DFT (r2SCAN) gives Ni2Ru2Rh7 [P-1] an atomic volume of 13.2 Å^3/atom.

r2SCAN+rVV10 gives AuPSe [Pca2_1] an Au 5d orbital occupancy per atom of 9.4, a band center ε_5d − E_VBM of occupied Au states of -5.01 eV, a P 3p orbital occupancy per atom of 3.4, a band center ε_3p − E_VBM of occupied P states of -3.72 eV, a Se 4p orbital occupancy per atom of 4.4 and a band center ε_4p − E_VBM of occupied Se states of -3.89 eV.

DFT (r2SCAN) predicts that ZrPtSn [P6_3mc] has a 400–700 nm absorption cross section per volume of a sphere in water in the small-particle limit of 9.2 μm²/μm³ and a 700–1350 nm absorption cross section per volume of a sphere in water in the small-particle limit of 2.9 μm²/μm³.

r2SCAN+rVV10 predicts that Rb2KLaCl6 [P21/c] has a magnitude of the K quadrupole coupling constant of 0.881 MHz, a highest ν_NQR(K) of 0.475 MHz, a La-site V_zz of -1.46 ×10²¹ V/m², a quadrupole asymmetry parameter for lanthanum of 0.51, a magnitude of the La quadrupole coupling constant of 7.27 MHz and a highest ν_NQR(La) of 1.52 MHz.

r2SCAN with spin–orbit coupling gives Ac4PdO7 [C2/m] an energy separation of the spin-split valence bands of 0.00 meV, an α (VB spin splitting) of 0.00 eV Å, a conduction-band spin splitting of 0.00 meV and a conduction-band spin-splitting coefficient α of 0.00 eV Å.

DFT (r2SCAN) gives Sr2CaGe2N2 [P2_1/m] a Ge 4s orbital occupancy per atom of 1.5, a band center ε_4s − E_F of occupied Ge states of -8.02 eV, a Ge 4p orbital occupancy per atom of 2.8, a band center ε_4p − E_F of occupied Ge states of -2.54 eV, a N 2p orbital occupancy per atom of 4.6 and a band center ε_2p − E_F of occupied N states of -2.62 eV.

r2SCAN+rVV10 gives IrSbS4 [C2/m] a bulk modulus of 44 GPa.

r2SCAN+U+rVV10 gives Tl3AgMn2Cl8 [P-3m1] an n-type DOS effective mass of 3.5 m_0, an effective density of states at the conduction band edge at 300 K of 1.6e+20 cm⁻³, an energy offset of the next same-spin conduction band of 0.03 eV, an effective mass (holes) of 3.0 m_0, a density-of-states mass m_d* for holes of 4.9 m_0 and a hole effective density of states (Nv) at 300 K of 2.7e+20 cm⁻³.

r2SCAN shifted to the HSE06 gap gives RbRhF4 [I4/mcm] a photon energy at which the direct absorption coefficient reaches 1 μm⁻¹ of 3.55 eV, a computed E_onset − E_g of 0.79 eV, a photon energy at which the direct absorption coefficient reaches 10 μm⁻¹ of 3.57 eV, an optical absorption coefficient for vertical transitions at a wavelength of 589 nm of 0.00 per μm and an ideal solar cell efficiency η (thickness L = 0.5 μm, direct absorption) of 0.9 %.

DFT (r2SCAN) gives Rb3H6TeO6Cl3 [R-3c] a first-order pressure coefficient of the electronic gap of 55.8 meV/GPa, a computed slope of E_g versus the natural logarithm of volume of -0.96 eV and a hydrostatic bulk modulus of 17.2 GPa.

r2SCAN+U predicts that CuRuTeO6 [C2/c] has a magnitude of m_s(Cu) with SOC of 0.71 μ_B and a magnitude of m_s(Ru) with SOC of 1.03 μ_B.

DFT (r2SCAN) gives Sr2IrPd3Sn4 [P-4m2] (remark: metallic, and in good metals electrons carry most of the heat) a B/G of 3.74, a v_l of 3.69 km s⁻¹, a speed of sound (transverse waves) of 1.64 km s⁻¹, an average acoustic velocity of 1.85 km s⁻¹, a T_D of 194 K and a κ_ph,min of 0.48 W/m·K.

DFT (r2SCAN) predicts that AuAs2 [Pnnm] has an imaginary dielectric function ε_2 (interband only) at 3 eV of 17 and an imaginary dielectric function ε_2 (interband only) at 5 eV of 7.2.

DFT (r2SCAN) predicts that LaY3B24 [Pmmm] has an atomic volume of 9.9 Å^3/atom.

DFT (r2SCAN) predicts that BaPtPuO6 [P-31c] has an average Bader charge of Ba of 1.70 e, an average Bader charge of Pt of 1.62 e, an average Bader charge of Pu of 2.62 e and an average Bader charge of O of -0.99 e.

DFT (r2SCAN) predicts that Au3Ga [Cmcm] has an atomic volume of 17.4 Å^3/atom.

DFT (r2SCAN) predicts that BaCu2Zn9 [I41/amd] has an E_form of -0.19 eV/atom.

r2SCAN+rVV10 gives RbPbTmCl6 [P312] a m_n* parallel to the (001) plane of 2.4 m_0 and an effective electron mass in the c direction of 3.0 m_0.

r2SCAN+U gives Li3V(HPO4)(PO4)(OH) [C2/m] an atomic volume of 10.0 Å^3/atom.

DFT (r2SCAN) gives Bi6OsO12 [R-3] a nearest-neighbour Os–O distance of 1.93 Å and a nearest-neighbour Bi–O distance of 2.17 Å.

DFT (r2SCAN) gives CaSc2Au3 [P4/mmm] an imaginary dielectric function ε_2 (interband only) at 3 eV of 8.2 and an imaginary dielectric function ε_2 (interband only) at 5 eV of 6.7.

DFT (r2SCAN) predicts that Ag7AlF12 [P-1] has an E_form of -1.75 eV/atom.

r2SCAN+U gives NiOsF6 [R-3] a m_n* parallel to the (001) plane of 12 m_0.

DFT (r2SCAN) predicts that CrNb2O6 [C2/c] has an antiferromagnetic transition temperature of 39 K, a mean-field critical temperature of 267 K, a Weiss temperature of -266 K, a magnon bandwidth W of 35 meV and a fastest spin-wave speed of 15 km s⁻¹.